First-principles data

Compound & Space group & System & Functional & Remark & Result \\
\hline
beta-Ga2O3 & C2/m, #12 & defect pair of a native O interstitial and a native O interstitial (O_{i}–O_{i}), defect charge of -2 & r2SCAN meta-GGA & such values missed their lab check & initial-state E_B(defective) − E_B(pristine) for O 1s, averaged over 2 atoms 0.7 Å from the defect center 0.31 eV; initial-state E_B(defective) − E_B(pristine) for O 1s, averaged over 2 atoms 2.4 Å from the defect center -1.15 eV; initial-state E_B(defective) − E_B(pristine) for O 1s, averaged over 2 atoms 2.7 Å from the defect center -0.54 eV; initial-state E_B(defective) − E_B(pristine) for O 1s, averaged over 2 atoms 2.9 Å from the defect center -1.21 eV; initial-state E_B(defective) − E_B(pristine) for O 1s, averaged over 2 atoms 3.2 Å from the defect center -0.73 eV; initial-state E_B(defective) − E_B(pristine) for O 1s, averaged over 2 atoms 3.9 Å from the defect center -0.97 eV \\
InGaZnO4 in the amorphous phase & - & O atom (bonded to 3 In and 1 Ga; 3.81 Å from the defect) at an O vacancy holding one H (charge -1; as H on metal; the missing O was bonded to 1 In and 3 Zn; nearest metals In at 1.4 Å, Zn at 2.2 Å, Zn at 2.4 Å, Zn at 3.0 Å and In at 3.2 Å) & LAK on r²SCAN geometries & such values missed their lab check; a learned potential made the glass; metals trap two of the electrons, and in HSE06 such forms are almost never as stable as charge +1; includes a lasting rearrangement of the glass & C_Q (e²qQ/h) of ¹⁷O -1.46 MHz \\
alpha-As2Te3 & C2/m, #12 & W on the As site (W_{As}), Wyckoff position 4i, 6-fold coordinated by Te at 2.87 Å on average, Δμ_i = 0 for all elements (elemental references) & r²SCAN+rVV10 with HSE06 band edges & not checked against measurements & E_form (E_F at midgap) 0.86 eV; most stable charge state with the Fermi level at midgap 1 e \\
SiO2(101) (α-cristobalite, 4.9 single silanols/nm²) & - & gain peak (mostly the rock of CH3 bonded to N) in the infrared difference spectrum (after less before, reacting groups only, field normal to the surface, 20 cm-1 line width) of the step O-H* + Hf(NEtMe)4 → O-Hf(NEtMe)3* + HNEtMe, slab model with a cell area of 1.6 nm² & r²SCAN+rVV10 & such values missed their lab check in r2SCAN+rVV10; the product may have lower forms & ω_harm 1120 cm^-1 \\
electron-induced loss of a singly charged oxygen cation from gas-phase TiOBr2 leaving neutral TiBr2 and 2 free electrons & - & - & ωB97M-V//ωB97X-D3(BJ) & not checked against measurements & thermodynamic threshold energy at 0 K 20.00 eV \\
ZnSe & - & Br on the Se site (Br_{Se}) & DD-RSH-CAM & - & nearest-neighbor Br-Zn distance (charge state +1) 2.63 Å; Δr(Br) from the lattice site, q = +1 0.01 Å \\
aqueous cleavage of the Ga-O bond of Ga(OH)2(H2O)-OSn(OH)3 (a cluster model of an oxide of In, Ga, Zn or Sn, such as IGZO or ITO) by water & - & 3 extra explicit H2O, pure water, hydrolysis reaction & ωB97M-V/SMD//B3LYP-D4 & this method missed its lab check; the metal has fewer neighbors than in many solids, so may react far more easily than its film; the metal may hold too few waters; ωB97M-V's barriers on metals are below measured ones; forms with a further bridge, which can be much lower, were left out & Δ‡G at 25 °C (greatest increase from the reactants or any preceding local minimum) 28.7 kJ mol⁻¹; common logarithm of the transition-state theory (TST) rate per bond per second in pure water at 25 °C 7.8 \\
the reaction BHF2* → BHF* + F* on Mo(111) & - & - & r²SCAN+rVV10//rev-vdW-DF2 & not checked against measurements & reaction energy relative to isolated adsorbed species, without coadsorbate interactions -0.30 eV \\
TiZrPb2O6 & R3m, #160 & Mo interstitial (Mo_{i}), Δμ_i = 0 for all elements, relative to the elemental phases & r²SCAN with HSE06 band edges & a lower state may be missing; not checked against measurements & E_form (E_F at midgap) 1.88 eV; most stable charge state with the Fermi level at midgap 4 e \\
reaction Ru(C2H5)Cp(CO)2* → Ru(C2H5)Cp(CO)* + CO* on Ru(10-15) & - & - & r²SCAN+rVV10//rev-vdW-DF2 & this method puts whole depositions too far uphill & reaction energy relative to isolated adsorbed species, without coadsorbate interactions -1.88 eV \\
gas-phase dissociative electron attachment e⁻ + CuCp(PH3) → CuCp⁻ + PH3 & - & - & PBE0-D3(BJ)//ωB97X-D3(BJ) & not checked against measurements; a structure keeps a stray imaginary mode & thermodynamic threshold energy at 0 K 0.96 eV \\
ZrHfO4 & Pc, #7 & defect pair of Mg on the Hf site and a H interstitial (Mg_{Hf}–H_{i}), polar orthorhombic phase, Hf and Zr in alternate (001) planes, charge -1, C1 symmetry, atom: the defect's H, with 1 O and 1 Zr as neighbours & r2SCAN meta-GGA & - & valence angle ∠(O–H–Zr) 70 °; H···A distance (A = nearest acceptor faced by O–H, here O) 2.07 Å; donor–acceptor distance d(O···O) for the closest acceptor faced by O–H 2.64 Å; angle at H between the donor O and the nearest acceptor (O) that the O-H group faces 115 ° \\
bare RuAl(110) & - & C atom (in CO; bonded to O, and to Ru of the surface) of reacted Co(CO)3(NO) (split into C2CoNO3 (on Al and Ru) and CO (on Ru)), coverage 1.00 per nm² & RPBE ΔSCF on r²SCAN+rVV10 geometries & its lab check passed, but had no case like this; other products may be lower & binding energy E_b of the carbon 1s level with respect to the Fermi energy after calibration to one experimental line 285.49 eV \\
(2×1)-reconstructed Si(100) surface with each dimer atom capped by one F & - & surface Si atom (bonded to 2 F and 2 Si; 1.5 Å below the adsorbate-free surface's top heavy atom) beside intact adsorbed MoO2Cl2, adsorption density 0.85 nm⁻² & PBEsol ΔSCF on r²SCAN+rVV10 geometries & its lab check passed, but had no case like this; a bond of the surface opens & BE(Si 2p3/2) relative to E_vac of the surface prior to adsorption (single-line experimental calibration) 107.62 eV; Si 2p3/2 BE shift from the substrate signal 1.98 eV \\
excess fluorine atom in a-Ti42Si8N50 & - & averaged over cells, tunneling neglected & r²SCAN + harmonic transition-state theory & not checked against measurements; a most stable site has a host atom moved to another place, and a lower one may have been missed; mostly host atoms move at a saddle, so the prefactor is poor; for H in metallic glasses such barriers are mostly above the measured ones; a learned potential made the glass; may be off by several orders of magnitude & log10 of the diffusion coefficient in m²/s at 25 °C -53.1; log10 of the diffusion coefficient in m²/s at 100 °C -43.8; log10 of the diffusion coefficient in m²/s at 400 °C -27.4 \\
ZnO & - & Se on the O site (Se_{O}) & r2SCAN meta-GGA & - & Bader charge of the Se atom in charge state +2 -0.11 e; Bader charge of the Se atom in charge state 0 -0.87 e \\